First-principles data

Calculations on BiFeO3 (R3c) (+2% biaxial strain in the (10-10) plane, other dimensions held) with DFT (LDA) yield an average nearest-neighbor distance ⟨d_NN⟩ of 2.009 angstrom, a minimum distance from O to its nearest neighbors of 1.919 angstrom and a maximum distance from O to its first-shell neighbors of 1.979 angstrom. Calculations on Ni2CoFe2 (R-3m, #166) with DFT (LDA) yield a calculated band gap of 0.00 eV. Calculations on θ-TaN (P-6m2) (at 3 GPa) with DFT (LDA) yield a density of states within about 0.2 eV of the Fermi energy of 0.037 states/eV per atom. Calculations on InGa2As3 (P3m1) (+1.6% biaxial strain in the (10-10) plane) with PET-MAD-S 1.6+D3(BJ) (machine-learned potential) yield a lowest optical-branch frequency at the BZ center (negative for an imaginary mode) of 47.17 cm⁻¹. Calculations on Al2GaP2As (Imm2, #44) (+3% shear strain between [001] and [100]) with DFT-PBE yield a calculated direct band gap of 1.644 eV. With DFT-PBE, we obtain for Fe4RbBaAs4 (Cmmm, #65) (spins alternating (001) planes) a calculated band gap of 0.00 eV. With rSCAN, we obtain for fluorite-type CoSi2 (Fm-3m, #225) (-1% biaxial strain in the (001) plane) a density of states within about 0.2 eV of the Fermi energy of 0.322 states/eV per atom and a Fermi-surface average of v_F of 7.910 10⁵ m/s. With DFT-PBEsol, we obtain for ScBi2S4I (P4/mmm) a density of states within about 0.2 eV of the Fermi energy of 0.156 states/eV per atom.